First-principles data

compound & space group & method & remark & mixing energy relative to TaCo3 and NbCo3 in the Pm-3m structure [meV per atom] \\
\hline
TaNbCo6 & P4/mmm, No. 123 & MS1 & doubtful: it includes the strain energy of another functional's geometry & 0.614 \\